DFT results

Crystal & Symmetry & Case & Functional & Remark & Strongest impurity–vacancy binding energy (vacancy on a neighbouring site) [eV] \\
\hline
A15 Mo3Al & Pm-3n & dilute Se solute & r2SCAN & it replaces Al & 0.94 \\